Crystal; System; Theory; Remark; Result
otherwise H-covered Si(001)-2×1; band of the Ge-H stretch of GeH bonded to three Si (one mode per cell) at the reacting site before the step I* + H* → HI(g) (at facing atoms of two dimer rows (Si-I and Ge-H)), 2.4 nm² cell; GGA-PBEsol; -; harmonic wavenumber 2021 cm-1
amorphous Al2O3 with 7.2 OH per nm²; "band of the bend of OH bonded to two Al (the 4th highest in wavenumber of 6 such; one mode per cell), 1.1 nm² cell"; rev-vdW-DF2; "such values missed their lab check in r2SCAN+rVV10; one small patch, and a learned potential made the glass"; harmonic wavenumber 941 cm-1
α-cristobalite SiO2(101) with 4.9 NH2 per nm²; band of the antisymmetric C-H stretch of CH3 bonded to C (5 modes per cell) at the reacting site after the step N-H* + Hf(NEtMe)4 → N-Hf(NEtMe)3* + HNEtMe, 1.6 nm² cell; GGA-PBEsol; "such values missed their lab check in r2SCAN+rVV10; one of several forms of this termination; the product may have lower forms"; harmonic wavenumber (intensity-weighted mean) 3020 cm-1
OH-covered monoclinic HfO2(-111) (2.3 terminal OH nm⁻², 2.3 bridging OH nm⁻²); "band of the antisymmetric C-F stretch of CF bonded to C and two F (mixed with the skeletal bend at C bonded to C and three F; the higher in wavenumber of 2 such; one mode per cell) at the reacting site after the step OH* + CF3COOH → O2CCF3* + H2O, 1.3 nm² supercell"; GGA-PBEsol; "such values missed their lab check in r2SCAN+rVV10; the product may have lower forms"; harmonic wavenumber 1192 cm-1
β-silicon nitride; oxygen interstitial paired with the oxygen interstitial, charge 0, C1 symmetry, local vibrational mode: the highest of 2 found about its light atoms, mainly a stretch of N-N; RPBE at r2SCAN's lattice; further local modes may be missing; harmonic wavenumber 1539 cm-1